First-principles data

When substitutional Au in C [Fd3̄m, no. 227] (charge +1, spin 1, about C3v symmetry, nucleus: Au with 7 C at 1.90 to 2.52 Å, part of the defect and with the most spin) is calculated with HSE06 (remark: transition-metal guests' couplings missed their lab check; the orbital term is left out, and may be large), the A(¹⁹⁷Au) principal value (smallest in magnitude) is -44.4 MHz, the intermediate-magnitude principal value of the ¹⁹⁷Au hyperfine tensor is -44.4 MHz, the principal component of the ¹⁹⁷Au HFC tensor with the largest absolute value is -110 MHz and the core-polarisation part of the ¹⁹⁷Au Fermi-contact coupling is -10.1 MHz.